Calculated properties

Q: What does RPBE ΔSCF on r2SCAN+rVV10 geometries give for a surface Ni atom (bonded to 4 Si, and to O of the adsorbate; 0.1 Å above the adsorbate-free surface's top heavy atom) beside intact adsorbed EtCOOH on bare NiSi(010), in the setting Pnma, whose b is the shortest axis (coverage 0.89 per nm²) (remark: its lab check passed, but had no case like this; the thin slab distorts; the surface is metastable, as it has a lower form; its calibration, in a metal, may not carry over; at best metastable, as a reacted form is lower; a bond of the surface opens)?
A: The core-level Ni 2p3/2 binding energy (from the Fermi level, calibrated to one measured line) is 852.78 eV.

Q: What does B2GP-PLYP-D3(BJ)//ωB97X-D3(BJ) give for the gas-phase dissociative ionization e⁻ + PCl2(NHtBu) → PCl(NHtBu) + Cl⁺ + 2 e⁻ (remark: not checked against measurements)?
A: The thermochemical threshold energy at 0 K is 16.28 eV.

Q: What does optB88-vdW//rev-vdW-DF2 give for the reaction Ta((CH3)3CN)(N(CH3)2)3* → Ta(CH3C(CH2)(CH3)N)(N(CH3)2)3* + H* on Al-terminated Al3Ta(110) (remark: the same calculation in rev-vdW-DF2 missed its lab check)?
A: The activation barrier from the adsorbed reactant is 1.45 eV and the energy of the transition state relative to the gas-phase reactant is -1.24 eV.

Task: estimate the r2SCAN+rVV10//rev-vdW-DF2 result for CHCHCCHCH* dissociation into CHCHC* and C2H2* on Mo(110) (remark: not checked against measurements).
Answer: reaction energy (each species adsorbed separately) -0.89 eV